Calculations on ZrNb4 in C2/m with DFT-r2SCAN yield a volume of 18.9 Å³ per atom.

Calculations on BaSrTiSe4 in P21/m with DFT (LDA) yield a mean electron mass of 1.70 electron masses.

Calculations on Cs2HfCl4Br2 in C2/m with DFT-r2SCAN (remark: doubtful) yield a mean electron mass of 2.15 electron masses.

Calculations on ordered Mg0.5Zn0.5Cu in P4/mmm with DFT-HSE06 yield a computed band gap of 0.00 eV.